{"formula": "Ir2CoPt", "sg": "R3m", "case": "(11-20) surface, 6.7 Å film", "xc": "DFT-r2SCAN", "net magnetization [μ_B/atom]": 0.8}
{"formula": "Cs₂MnI₆", "sg": "Fm3̄m", "xc": "MS0", "net magnetization [μ_B/atom]": 0.3}
{"formula": "Fe₃Co₄PdB₈", "sg": "P1", "xc": "DFT-r2SCAN", "net magnetization [μ_B/atom]": 0.1}
{"formula": "PuNiC₂(010)", "sg": "Amm2", "case": "d_slab = 4.5 Å", "xc": "vdW-DF-cx+SOC", "net magnetization [μ_B/atom]": 1.2}
{"formula": "VInF3", "sg": "C2/m", "case": "(110) surface, 11.1 Å film", "xc": "DFT-PBEsol", "net magnetization [μ_B/atom]": 0.5}
{"formula": "MnFe₂Ni₃(100)", "sg": "C2/m", "case": "d_slab = 11.1 Å", "xc": "DFT (LDA)", "net magnetization [μ_B/atom]": 1.8}
{"formula": "Fe₁₀Si", "case": "(100) film, t ≈ 10 Å, outermost Fe atoms replaced with Ni", "xc": "DFT-PBEsol", "net magnetization [μ_B/atom]": 2.0}
{"formula": "Mn2GeO4", "sg": "Pbam", "case": "(010) surface, 9.3 Å film", "xc": "DFT-PBEsol", "remark": "not the ground state", "net magnetization [μ_B/atom]": 1.4}
{"formula": "La3Mn2N5", "sg": "Immm", "case": "(010) surface, 3.7 Å film", "xc": "DFT-HSE06", "remark": "not the ground state", "net magnetization [μ_B/atom]": 0.8}
{"formula": "Nd₂Fe₂O₃Se₂", "sg": "I4/mmm", "xc": "EV93", "net magnetization [μ_B/atom]": 1.5}
{"formula": "CaFe₂SiP(100)", "sg": "I4mm", "case": "d_slab = 7.7 Å", "xc": "DFT-PBEsol", "net magnetization [μ_B/atom]": 0.3}
{"formula": "Mg2NiO3", "sg": "P-3m1", "case": "(11-20) surface, 4.5 Å film", "xc": "DFT-HSE06", "remark": "doubtful: the run may have ended in a false, metastable or unconverged electronic or spin state", "net magnetization [μ_B/atom]": 0.2}
{"formula": "CoRhF₆(112̄0)", "sg": "R3̄", "case": "d_slab = 12.4 Å", "xc": "DFT-HSE06", "net magnetization [μ_B/atom]": 0.5}
{"formula": "Cs2InCrI6", "sg": "Fm-3m", "case": "(110) surface, 16.6 Å film", "xc": "HISS", "remark": "not the ground state", "net magnetization [μ_B/atom]": 0.3}
{"formula": "CuNb2O6", "sg": "P-1", "case": "(100) surface, 10.9 Å film", "xc": "DFT-HSE06", "remark": "not the ground state", "net magnetization [μ_B/atom]": 0.1}
{"formula": "Fe₅Pt₂PdNi₂", "sg": "Pmmm", "xc": "DFT-PBEsol", "net magnetization [μ_B/atom]": 1.6}